Task: estimate the HSE result for the (100) surface plane of tetragonal Cl2 Cs2 F2 Pb1 [I4/mmm, #139] (t_film = 4.9 Å).
Answer: E_vac − E_VBM 6.27 eV

Q: What does r²SCAN give for the (112̄0) surface plane of trigonal As2 Na1 Pb2 Rb1 [P3m1, #156] (t_film = 10.7 Å)?
A: The E_vac − E_VBM is 3.48 eV.

Q: What does r²SCAN give for the (010) surface of Al4GaP3As2 [Cm] (5.9 Å film)?
A: The E_vac − E_VBM is 5.63 eV.

Q: What does GGA-PBEsol give for the (100) surface of Ca2CdSbBi [Cmc21] (7.0 Å film)?
A: The E_vac − E_VBM is 4.08 eV.

Task: estimate the DFT-LDA result for a slab cut parallel to the (010) plane of K1 Li2 Sb1 (roughly 14 angstroms thick, using the ordered phase's crystallographic axes).
Answer: E_vac − E_VBM 3.21 eV

Q: What does HSEsol give for the (100) surface plane of perovskite CaHfS₃ (t_film = 3.5 Å)?
A: The E_vac − E_VBM is 5.78 eV.

Q: What does r²SCAN+D3(BJ)-ATM+SOC give for the (110) surface plane of orthorhombic As1 Bi1 Se1 [Pnma, #62] (t_film = 8.7 Å)?
A: The E_vac − E_VBM is 4.90 eV.

Q: What does r²SCAN give for the (11-20) surface of CaHgI2 [R-3m] (15.4 Å film)?
A: The E_vac − E_VBM is 5.77 eV.

Task: estimate the GGA-PBEsol result for the (010) surface plane of orthorhombic ordered In₀.₅Al₀.₅N [Pna2₁, #33] (t_film = 10.0 Å).
Answer: E_vac − E_VBM 5.62 eV

Q: What does HSE give for the (100) surface plane of orthorhombic ordered Si₁.₅Ge₀.₅C [Pmn2₁, #31] (t_film = 9.3 Å)?
A: The E_vac − E_VBM is 5.27 eV.

Q: What does r²SCAN+D3(BJ) give for the (110) surface plane of tetragonal C1 N2 Zn1 [I4̄2d, #122] (t_film = 15.5 Å)?
A: The E_vac − E_VBM is 6.28 eV.

Task: estimate the DFT-LDA result for the (101̄1) surface plane of trigonal F6 Mg2 Pb1 [P3̄1m, #162] (t_film = 10.3 Å).
Answer: E_vac − E_VBM 7.72 eV

Task: estimate the HISS result for a free-standing 2D crystal of monoclinic In2 Te5 [C2/m, #12] (N = 4 layers).
Answer: E_vac − E_VBM 5.44 eV

Q: What does r²SCAN give for the (112̄0) surface plane of rhombohedral As4 Ga4 In1 N1 [R3m, #160] (t_film = 3.9 Å)?
A: The E_vac − E_VBM is 5.58 eV.

Task: estimate the r²SCAN+D3(BJ)-ATM+SOC result for the (100) surface plane of orthorhombic Cs2 Sb1 Tl1 [Imm2, #44] (t_film = 6.9 Å).
Answer: E_vac − E_VBM 2.28 eV

Task: estimate the r²SCAN result for the (010) surface of CsHgBrI2 [P21/m] (6.7 Å film).
Answer: E_vac − E_VBM 6.52 eV